{"formula": "CsLiO", "sg": "P2₁/c, #14", "xc": "optB86b-vdW", "magnetic moment per atom [μ_B/atom]": 0.00}
{"formula": "AsSeS", "sg": "C2, #5", "xc": "r²SCAN+D4", "magnetic moment per atom [μ_B/atom]": 0.00}
{"formula": "Co4Pt23", "sg": "P-31m", "xc": "r2SCAN", "remark": "the magnetic order is undecided", "magnetic moment per atom [μ_B/atom]": 0.00}
{"formula": "LiCdAlTe3", "sg": "C222", "xc": "r²SCAN+rVV10", "magnetic moment per atom [μ_B/atom]": 0.00}
{"formula": "AgSO₄ (silver(II) sulphate)", "sg": "P2₁/m, #11", "xc": "r2SCAN", "magnetic moment per atom [μ_B/atom]": 0.00}
{"formula": "TlGd4Al3Nb2O16", "sg": "P21/c", "xc": "r²SCAN+rVV10", "remark": "the magnetic order is undecided", "magnetic moment per atom [μ_B/atom]": 0.00}
{"formula": "Th₃MnSi₅", "sg": "Fdd2, #43", "xc": "r2SCAN", "magnetic moment per atom [μ_B/atom]": 0.00}
{"formula": "Ba2Pt3O8", "sg": "C2/m", "xc": "r2SCAN", "magnetic moment per atom [μ_B/atom]": 0.00}
{"formula": "Cs₂AgScCl₆", "sg": "Fm3̄m, #225", "xc": "r²SCAN+rVV10", "magnetic moment per atom [μ_B/atom]": 0.00}
{"formula": "MoAl₂", "sg": "Immm, #71", "xc": "r2SCAN", "magnetic moment per atom [μ_B/atom]": 0.00}
{"formula": "Mg₃WO₆", "sg": "I4/mmm, #139", "xc": "r²SCAN+rVV10", "magnetic moment per atom [μ_B/atom]": 0.00}
{"formula": "ScTaS", "sg": "P4/nmm", "xc": "r2SCAN", "magnetic moment per atom [μ_B/atom]": 0.00}
{"formula": "Mg4CdTe5", "sg": "I-4m2", "xc": "HSE06+D3", "magnetic moment per atom [μ_B/atom]": 0.00}
{"formula": "NdFe₂Si₂", "sg": "I4/mmm, #139", "xc": "r2SCAN", "remark": "4f moments left out", "magnetic moment per atom [μ_B/atom]": 1.02}
{"formula": "Nb4O5", "sg": "I4/m", "xc": "PBEsol", "magnetic moment per atom [μ_B/atom]": 0.00}
{"formula": "Hf₃Os₂GaBi", "sg": "I4/mmm, #139", "xc": "r2SCAN", "magnetic moment per atom [μ_B/atom]": 0.00}